BaFe₂TiO₆ [#146], Sb-on-Ti substitution (SbTi), 1 out of 4
functional: DFT (PBE)
a-axis lattice constant: 5.422 Å
lattice parameter c: 14.58 Å
doped-site bond distance d_avg, averaged over the 6 nearest neighbours: 2.047 Å
change in average atomic volume: 2.025 %

O1-NiO₂ [#164], ultrathin sheet, thickness of 2 layers
functional: DFT (r2SCAN)
E_vac − E_CBM: 7.26 eV

ZnSb₂O₄ [#135], Mn-on-Zn substitution (MnZn), 1 out of 4
functional: DFT (PBE)
total magnetic moment per cell: 5 μB
largest atomic spin magnetic moment: 4.048 μB

Al₂B₂N₃P (0 1 0) surface [#8], 4.0 Å slab
functional: DFT (PBE)
calculated Eg: 0.67 eV